* MnSnIn4S8 (R3m), neutral S interstitial, 28-atom cell: HSE (remark: not the ground state; doubtful: the cells may be in different spin or electronic states, so their differences needn't come from the stated change) density of states within about 0.4 eV of the Fermi level 0.115 states/eV per atom, spin polarisation near the Fermi level 30.40 %, net spin moment of the cell 5.756 μB, largest spin moment on one atom 3.675 μB
* C14 Co2Ta (P6_3/mmc), zinc replacing cobalt (site 1 of 2), 1 out of 24: r2SCAN+rVV10 (remark: doubtful: it includes the strain energy of another functional's geometry) substitution energy 0.2 eV
* ordered CdSe0.5Te0.5 (I-42d), bismuth replacing tellurium, 1 out of 8: LMBJ largest spin moment on one atom 0.331 μB
* AlCuGe(110) (F-43m), slab thickness = 8.1 Å: PET-MAD-S 1.6 (machine-learned potential) surface energy 1.0 J/m²
* Sr3Pt8Zn (Cm), neutral Pt vacancy (site 2 of 4), 36-atom cell: rev-vdW-DF2 density of states within about 0.4 eV of the Fermi level 0.510 states/eV per atom
* rock-salt HfN, lutetium replacing hafnium, 1 out of 27: r2SCAN+SOC density of states within about 0.4 eV of the Fermi level 0.267 states/eV per atom
* Mg2PdAu6 (C2/m): PET-OMat-S (machine-learned potential) shear modulus (Hill average) 29.58 GPa, Young's modulus (Hill average) 81.74 GPa, Poisson's ratio (Hill average) 0.382, longitudinal speed of sound in a polycrystal 3.306 km/s, transverse speed of sound in a polycrystal 1.446 km/s, elastic Debye temperature 187.5 K
* hexagonal perovskite Ba5Nb4O15, manganese replacing niobium (3-fold site), 1 out of 4: N12-SX (remark: doubtful: the cell isn't fully relaxed) calculated widest gap near the Fermi level 2.116 eV, calculated gap between filled and empty levels 2.116 eV, net spin moment of the cell 2 μB, largest spin moment on one atom 1.581 μB [experiment: undoped Ba5Nb4O15 (layered perovskite, P-3m1): band gap = 3.85 eV]
* Ga5Mn2(100) (P4/mbm), slab thickness = 8.7 Å: r²SCAN mean distance to the nearest neighbour 2.582 Å, distance between the film's outermost nuclei 8.220 Å, shortest distance between two atoms 2.499 Å
* ordered WSe0.5Te1.5, nanosheet: TM (remark: doubtful) ionization potential 5.0 eV
* AuBi2Mg6(10-10) (P-62m), slab thickness = 6.6 Å: r2SCAN+SOC work function 3.9 eV
* AuCoSn4(11-20) (R-3m), slab thickness = 13.4 Å: r²SCAN mean distance to the nearest neighbour 2.646 Å, distance between the film's outermost nuclei 11.46 Å, shortest distance between two atoms 2.508 Å
* AgBa5Zn4(101) (P4/mmm), slab thickness = 11.8 Å: optB88-vdW density of states within about 0.2 eV of the Fermi level 0.820 states/eV per atom
* As3P2SbY6 (C2/m): GGA-PBEsol density of states within about 0.4 eV of the Fermi level 0.138 states/eV per atom, shear modulus (Hill average) 51.80 GPa, Young's modulus (Hill average) 128.2 GPa, highest zone-centre vibration of the computed cell 270.2 cm⁻¹, Poisson's ratio (Hill average) 0.238, longitudinal speed of sound in a polycrystal 5.258 km/s
* ordered In0.8Ga0.2As (I-4): r²SCAN volume 27 Å³ per atom
* Pb3S4Sn(10-10) (R-3m), slab thickness = 6.0 Å: TM ionization potential 4.3 eV